{"compound": "alpha-aluminium oxide", "space_group": "No. 167", "system": "gallium dopant on an aluminum site neighboring a silicon dopant on an aluminum site, defect charge of +1", "method": "r²SCAN", "mean QTAIM charge q(Al) of 2 atoms 4.0 Å from the centre of the defect [e]": 2.52}
{"compound": "aluminium nitride", "system": "hafnium dopant on an aluminum site neighboring a nitrogen monovacancy, charge -2, atom: Al with 3 N at 1.97 to 1.98 Å, 1.8 Å from the defect", "method": "r²SCAN", "remark": "the vacancy's electrons may be shared out unevenly", "net Bader charge on Al in the ground state [e]": 1.48, "Al Bader charge variation ΔQ with respect to the perfect lattice [e]": -0.92}